Task: estimate the HISS+SOC result for a SrMg₂PtGa(100) slab in No. 107 (4.4 Å thick film).
Answer: work function 2.78 eV